DFT results

Sn_In with added H near the a-HfO2/a-In2O3 interface, depth in a-In2O3 = 0.3 Å, relative to interface 1 | HSE06 (remark: one site in one model; its depth differs with its charge; not checked against measurements) | E_bind (> 0 if bound) relative to interstitial H 4.9 Å into amorphous In2O3, EF at VBM (a-In2O3): -0.47 eV | E_bind (> 0 if bound) relative to interstitial H 4.9 Å into amorphous In2O3, EF at mid-gap (a-In2O3): -0.47 eV | EB, positive when bound, relative to interstitial H 4.9 Å deep in amorphous In2O3, EF = E_CBM of amorphous In2O3: -0.47 eV